trigonal BaMg2P2 (space group P-3m1, #164) | GW (G0W0 from PBEsol) | calculated smallest direct gap 2.502 eV
rhombohedral Li2TaNbO6 (space group R3, #146), at 12 GPa | HSE06@PBE | calculated smallest direct gap 5.957 eV
rhombohedral Zn2ScAl3O8 (space group R-3m, #166), biaxially strained by +1.6% in the (0001) plane, cell otherwise fixed | HSE06 hybrid DFT | calculated smallest direct gap 5.260 eV
tetragonal PbTiO2Te (space group P4mm, #99) | RPBE | calculated smallest direct gap 0.608 eV
rhombohedral MgCdSn2O6 (space group R3, #146), under +3.6% shear between [11-20] and [0001] | HSE06@PBE | calculated smallest direct gap 3.188 eV
Lu4Y2O9 (space group R3) | GGA-PBEsol | calculated smallest direct gap 4.069 eV
tetragonal HfZrO4 (space group P-4m2, #115), under +3.6% shear between [001] and [110] | WC | calculated smallest direct gap 4.340 eV
CaTiO2S (space group P4/mmm) | DFT-LDA | calculated smallest direct gap 1.130 eV